{"formula": "rutile tin(IV) oxide", "case": "Nb_Sn–Zn_Sn pair, charge +1, spin 1, about C1 symmetry, nucleus: Nb with 6 O at 1.83 to 2.10 Å, part of the defect, 4.89 Å from the atom with the most spin", "xc": "DD-PBE0 on HSE06 geometries", "remark": "not checked against measurements; the sign means little, as η is near 1", "CQ(⁹³Nb) [MHz]": -42.5}
{"formula": "HfO2/SiO2/(001) Si heterostructure", "case": "Si atom (bonded to 1 O at 1.62 Å and 3 Si at 2.32 to 2.35 Å; bonded to the added O; 4.7 Å into the Si from the Si/SiO2 interface at the channel's upper face) at interstitial O (charge 0; 3.5 Å into the Si from the Si/SiO2 interface at the channel's upper face) in a stack", "xc": "r2SCAN ΔSCF on HSE06 geometries", "remark": "atoms' shifts narrowly missed their lab check; one small model of the interface; the frozen core made Si's shifts 12% too large in test molecules", "binding-energy shift of the Si 2p photoemission line from its mean position in the defect-free Si interior [eV]": 0.68}
{"formula": "Al(CH3)I* → Al(CH3)* + I* step on a θ-CuAl2(101) slab with mixed Al/Cu termination", "xc": "rev-vdW-DF2", "remark": "this method puts whole depositions too far uphill", "reaction energy at infinite separation of the adsorbed species [eV]": -0.13}
{"formula": "CHCCCH on the mixed aluminum/ruthenium-terminated RuAl (110) surface", "xc": "r2SCAN+rVV10//rev-vdW-DF2", "remark": "the same calculation in rev-vdW-DF2 missed its lab check on binding energies; the slab's lower magnetic state isn't used", "Gibbs adsorption energy within the harmonic approximation at 200 °C and 10 Pa [eV]": -3.22, "Gibbs adsorption energy within the harmonic approximation at 300 °C and 10 Pa [eV]": -2.93, "Gibbs adsorption energy within the harmonic approximation at 400 °C and 10 Pa [eV]": -2.64}
{"formula": "4H-carborundum", "case": "point defect F_C, 4H, h C site, q=0, 1 unpaired electron(s), F relaxed away from the ideal site", "xc": "r2SCAN + T-matrix", "remark": "not checked against measurements; leaves out scattering by the defect's spin or reorientation; rough, as a distortion around the defect is nearly unstable", "first (lowest) phonon-scattering resonance frequency, from phase shifts, whether sharp or broad [THz]": 3.8}
{"formula": "slab model of the monoclinic HfO2 (-111) surface (P21/c, free-standing, 6 cation layers)", "case": "bare, doped with 2 N for O and 1 O vacancy per 44 Å² cell, dopants in the second cation layer", "xc": "one-shot HSE06 on r2SCAN+rVV10 orbitals and geometries", "remark": "not checked against measurements; includes a move of the O vacancy to the surface", "solution energy with NH3 consumed and H2O released [eV per N]": 2.638}
{"formula": "zinc-blende SiGe", "sg": "F-43m", "case": "Ga on Si's site next to Ga on Si's site, an ordered alloy, charge -1, spin 1/2, about C2v symmetry, nucleus: Ge with 3 Si at 2.39 to 2.40 Å and 1 Ga at 2.45 Å, 3.92 Å from the atom with the most spin, mean of 2 alike", "xc": "DD-PBE0 on HSE06 geometries", "remark": "the cell is far too small for this state; the isotropic part lacks core polarization", "a_iso(⁷³Ge) [MHz]": -6.36, "uniaxial part (A∥ − A_iso)/2 of the Ge-73 hyperfine tensor [MHz]": -2.94}
{"formula": "a-C:H with 36 at.% H (modeled as C96H54)", "case": "reaction C=C + NH3 → C(NH2)-CH of one molecule with one C=C bond, at one 1.36 Å bond picked for a low transition state, with the attacked C bonded to 3 C, and the double bond's other C to 3 C at angles of 117° and 124° to the bond, at the transition state", "xc": "r2SCAN+rVV10", "remark": "the glass is a bond-switching model", "Bader charge on the attacked C atom [e]": 0.30, "net Bader charge of the other C atom of the double bond [e]": -0.17, "Bader charge of the nitrogen from the molecule [e]": -1.16, "partial charge (Bader) on the transferred H [e]": 0.41}
{"formula": "molybdenum (Mo)", "sg": "#229", "case": "ordered W-for-Mo substitution (1 per 16 Mo sites), Mo15W (Pm-3m), neutral cell", "xc": "r²SCAN", "remark": "good to about 1 Å³", "ΔV per W atom vs. the undoped host [Å³]": 0.2}
{"formula": "amorphous InGaZnO_x (In/Ga/Zn molar ratio 3/2/1)", "case": "O atom (bonded to 2 In, 1 Ga and 1 Zn; 3.15 Å from the defect) at interstitial H (charge -1; as H on metal; nearest metals In at 1.8 Å, In at 1.9 Å, Zn at 3.0 Å, In at 3.2 Å and Ga at 3.2 Å)", "xc": "HSE06 on r2SCAN geometries", "remark": "such values missed their lab check; a learned potential made the glass; usually not the lowest form at this charge; includes a lasting rearrangement of the glass", "C_Q(¹⁷O) [MHz]": -2.20}
{"formula": "Mg3CdTe4", "sg": "#215", "case": "point defect Na_Cd, ordered alloy", "xc": "HSE", "remark": "spin-orbit coupling matters here, and is left out; not converged with the cell's size; a lower state may be missing; a charge may not be stable; the host's gap may be too narrow; not checked against measurements", "(+/0) donor level above the valence band [eV]": 0.11, "(+/0) donor level below the conduction band [eV]": 2.65, "(0/-) acceptor level above the valence band [eV]": 0.31, "(0/-) acceptor level below the conduction band [eV]": 2.44}
{"formula": "ferroelectric Pca2_1 Hf0.5Zr0.5O2(001) film sandwiched between Mo(110) electrodes under short-circuit conditions", "case": "8 cation planes thick, ordered alloy, bcc Mo strained to fit the film, abrupt single-domain model, polarization counted from cubic fluorite, with Ti in place of the metal of the electrode's first plane at its top interface, at the top electrode", "xc": "TASK on r2SCAN+rVV10 geometries", "remark": "the same calculation in r2SCAN+rVV10 missed its lab check; a band edge is near the Fermi level in r2SCAN+rVV10, so carriers may spill into the film; electrons in the film probably pin an interface's barrier; includes any change in the interface's bonding", "ΔφBn on switching P from pointing toward the electrode to pointing away from it [eV]": 0.88}